Compound & System & Theory & Remark & N$_s$↑ − N$_s$↓ in the atom's PAW sphere [electrons] & l = 1 projected spin population in the atom's PAW augmentation sphere [electrons] & Spin-up minus spin-down d occupation in the atom's PAW sphere [electrons] \\
\hline
amorphous Ga-Zn oxide (Ga:Zn = 1:5) & Zn atom (neighbours O at 1.87, 1.95, 1.96 and 2.01 Å; nearest metal Zn at 2.88 Å; 2.41 Å from the defect) at an O vacancy (charge +1; the missing O was bonded to 4 Zn; nearest metals Zn at 1.8 Å, Zn at 1.9 Å, Zn at 2.4 Å, Zn at 3.0 Å and Zn at 3.1 Å) & HSE06 on r2SCAN geometries & a learned potential made the glass; this form is never the stable one in HSE06 & -0.001 & -0.001 & 0.004 \\